Computed values

formula  case  functional  remark  Bader charge of the molecule [e]  bond length in the molecule [Å]  largest displacement of an atom of the glass [Å]  strain energy of the glass [eV]
amorphous SiO2 network  one H2 molecule, at one cell's lowest site, centred 3.12 Å from the nearest atom of the undisturbed glass, closest contact H to O 2.80 Å, at rest  r2SCAN+rVV10  a learned potential made the glass  0.00  0.746  0.01  0.00